r2SCAN gives Co4 Sc2 Ti1 Zr1 [#123] ((100) plane strained biaxially by +3.6%) (remark: doubtful) a total magnetic moment per atom of 0.28 Bohr magnetons per atom.
HLE17 gives Ag3 Mn3 Se8 V1 [#166] a total magnetic moment per atom of 0.87 Bohr magnetons per atom.